Calculated properties

[GGA-PBEsol] Al in place of Hf in the a-HfO2 stack between TiN(001) electrodes, distance 3.2 Å to the electrode's outer plane (interface 1), inside amorphous HfO2, coordinated by 1 N + 5 O, areal density 8.6×10¹³ cm⁻² (remark: one site in one model; the defect moves or rebonds away from this site; includes a wider rearrangement of the stack; only its sign was checked against measurements): ΔSBH for electrons (positive = increase in effective work function) = 0.20 eV